Calculations on SrCuGaF6 [C2] with DFT-r2SCAN yield a quadrupole coupling size (Cu) of 22.7 MHz, a highest NQR line (Cu) of 11.8 MHz, a field gradient Vzz (Ga) of -2.14 ×10²¹ V/m², a field gradient's asymmetry (Ga) of 0.17, a quadrupole coupling size (Ga) of 8.85 MHz and a highest NQR line (Ga) of 4.45 MHz.
With DFT-r2SCAN, we obtain for Ba2MgIn7 [P-4m2] a quadrupole coupling size (Mg) of 5.96 MHz and a highest NQR line (Mg) of 1.79 MHz.
Calculations on CaNiGe [P4/nmm] with DFT-r2SCAN yield a quadrupole coupling size (Ni) of 1.29 MHz, a highest NQR line (Ni) of 0.643 MHz, a field gradient Vzz (Ge) of 1.81 ×10²¹ V/m², a field gradient's asymmetry (Ge) of 0.00, a quadrupole coupling size (Ge) of 8.58 MHz and a highest NQR line (Ge) of 1.43 MHz.
Calculations on CoPtRuO6 [P-31c] with r2SCAN+U yield a quadrupole coupling size (Ru) of 43.6 MHz, a highest NQR line (Ru) of 13.1 MHz, a field gradient Vzz (O) of -7.78 ×10²¹ V/m², a field gradient's asymmetry (O) of 0.90, a quadrupole coupling size (O) of 4.81 MHz and a highest NQR line (O) of 1.29 MHz.
Calculations on Ca2Co2Ga3 [C2/m] with DFT-r2SCAN yield a quadrupole coupling size (Co) of 50.7 MHz and a highest NQR line (Co) of 9.93 MHz.
With DFT-r2SCAN, we obtain for ordered Zr0.5Ti0.5Al [P4/mmm] a quadrupole coupling size (Ti) of 17.0 MHz, a highest NQR line (Ti) of 3.64 MHz, a field gradient Vzz (Al) of -2.42 ×10²¹ V/m², a field gradient's asymmetry (Al) of 0.00, a quadrupole coupling size (Al) of 8.57 MHz and a highest NQR line (Al) of 2.57 MHz.
Calculations on Ba2Zn2SnAs4 [C2/m] with r2SCAN+rVV10 yield a quadrupole coupling size (Zn) of 12.0 MHz, a highest NQR line (Zn) of 3.38 MHz, a field gradient Vzz (Sn) of 6.88 ×10²¹ V/m² and a field gradient's asymmetry (Sn) of 0.16.
With DFT-r2SCAN, we obtain for CuBSe2 [C2/m] a quadrupole coupling size (B) of 2.12 MHz and a highest NQR line (B) of 1.06 MHz.
With r2SCAN+rVV10, we obtain for niobium oxytrifluoride (NbOF3) [P42/mnm] a quadrupole coupling size (O) of 0.847 MHz and a highest NQR line (O) of 0.243 MHz.
With DFT-r2SCAN, we obtain for Nb4MoSi3 [I4/mcm] a quadrupole coupling size (Mo) of 2.45 MHz and a highest NQR line (Mo) of 0.735 MHz.
With DFT-r2SCAN, we obtain for La5Ru2Ga [I4/mcm] a quadrupole coupling size (Ga) of 12.7 MHz and a highest NQR line (Ga) of 6.35 MHz.
With DFT-r2SCAN, we obtain for YFe2AlC [Cmcm] a quadrupole coupling size (Al) of 8.12 MHz, a highest NQR line (Al) of 2.21 MHz, a field gradient Vzz (C) of -2.39 ×10²¹ V/m² and a field gradient's asymmetry (C) of 0.16.
Calculations on Sr3PdSn3Ge2 [P-62m] with DFT-r2SCAN yield a quadrupole coupling size (Ge) of 92.3 MHz and a highest NQR line (Ge) of 15.4 MHz.
With r2SCAN+rVV10, we obtain for CsPtS2 [Cmcm] a quadrupole coupling size (S) of 6.40 MHz and a highest NQR line (S) of 3.20 MHz.
With DFT-r2SCAN, we obtain for Rb3NaBe2F8 [P-3m1] a quadrupole coupling size (Be) of 0.255 MHz and a highest NQR line (Be) of 0.128 MHz.
With DFT-r2SCAN, we obtain for CaAu2ZnAl2 [P-3m1] a quadrupole coupling size (Zn) of 3.88 MHz, a highest NQR line (Zn) of 1.16 MHz, a field gradient Vzz (Al) of 2.17 ×10²¹ V/m², a field gradient's asymmetry (Al) of 0.00, a quadrupole coupling size (Al) of 7.69 MHz and a highest NQR line (Al) of 2.31 MHz.
With DFT-r2SCAN, we obtain for scheelite-type lutetium orthovanadate a quadrupole coupling size (V) of 7.01 MHz, a highest NQR line (V) of 1.50 MHz, a field gradient Vzz (O) of 3.19 ×10²¹ V/m², a field gradient's asymmetry (O) of 0.65, a quadrupole coupling size (O) of 1.97 MHz and a highest NQR line (O) of 0.554 MHz.
Calculations on γ-titanium aluminide with DFT-r2SCAN yield a quadrupole coupling size (Al) of 8.63 MHz and a highest NQR line (Al) of 2.59 MHz.
Calculations on Cs3Rb3ZnF8 [R-3m] with DFT-r2SCAN yield a quadrupole coupling size (Rb) of 28.3 MHz, a highest NQR line (Rb) of 14.7 MHz, a field gradient Vzz (Zn) of 0.46 ×10²¹ V/m², a field gradient's asymmetry (Zn) of 0.00, a quadrupole coupling size (Zn) of 1.34 MHz and a highest NQR line (Zn) of 0.403 MHz.
Calculations on GaGeTe3 [Cmc21] with r2SCAN+rVV10 yield a quadrupole coupling size (Ge) of 3.98 MHz and a highest NQR line (Ge) of 0.610 MHz.
With DFT-r2SCAN, we obtain for Li2SrGeO2S2 [C2] a quadrupole coupling size (S) of 21.9 MHz and a highest NQR line (S) of 11.0 MHz.
Calculations on CeCu2Al3 [P6/mmm] with DFT-r2SCAN yield a quadrupole coupling size (Al) of 2.37 MHz and a highest NQR line (Al) of 0.654 MHz.
Calculations on HfPd4Pt4 [I4/mmm] with DFT-r2SCAN yield a quadrupole coupling size (Pd) of 42.4 MHz and a highest NQR line (Pd) of 12.0 MHz.
Calculations on CsNpVCl6 [P312] with r2SCAN+U yield a quadrupole coupling size (V) of 0.461 MHz, a highest NQR line (V) of 0.099 MHz, a field gradient Vzz (Cl) of -5.16 ×10²¹ V/m², a field gradient's asymmetry (Cl) of 0.91, a quadrupole coupling size (Cl) of 10.2 MHz and a highest NQR line (Cl) of 5.76 MHz.
Calculations on Nb2MoMn [Pmma] with DFT-r2SCAN yield a quadrupole coupling size (Mn) of 8.38 MHz and a highest NQR line (Mn) of 2.51 MHz.
With DFT-r2SCAN, we obtain for La5Zn2Ge [I4/mcm] a quadrupole coupling size (Ge) of 21.5 MHz and a highest NQR line (Ge) of 3.59 MHz.
Calculations on CeAsS [Pnma] with DFT-r2SCAN yield a quadrupole coupling size (S) of 2.68 MHz and a highest NQR line (S) of 1.37 MHz.
With r2SCAN+rVV10, we obtain for La2MgBi [P4/mmm] a quadrupole coupling size (Mg) of 7.71 MHz, a highest NQR line (Mg) of 2.31 MHz, a field gradient Vzz (Bi) of 33.1 ×10²¹ V/m², a field gradient's asymmetry (Bi) of 0.01, a quadrupole coupling size (Bi) of 337 MHz and a highest NQR line (Bi) of 56.2 MHz.
With r2SCAN+U, we obtain for Ni(O2)F [C2221] a quadrupole coupling size (O) of 13.8 MHz, a highest NQR line (O) of 3.99 MHz, a field gradient Vzz (F) of 11.0 ×10²¹ V/m² and a field gradient's asymmetry (F) of 0.41.
Calculations on C12H8Cl2N4Ni [Fdd2] with r2SCAN+rVV10 yield a quadrupole coupling size (Cl) of 17.0 MHz and a highest NQR line (Cl) of 8.74 MHz.
With r2SCAN+U, we obtain for PbFeCr2F8 [P-1] a quadrupole coupling size (Cr) of 4.41 MHz and a highest NQR line (Cr) of 2.22 MHz.
With DFT-r2SCAN, we obtain for bismuth orthoborate (BiBO3) [P2/c] a quadrupole coupling size (B) of 3.03 MHz and a highest NQR line (B) of 1.53 MHz.